Calculated properties

[r2SCAN+rVV10] LiBi₄Nb₃O₁₄ (C2/c, #15), (221) facet: specific surface energy = 0.94 J/m²